Calculated properties

## InAl₂PAs₂ (Imm2, no. 44)
PBE0@PBE results
calculated band gap Eg: 2.66 eV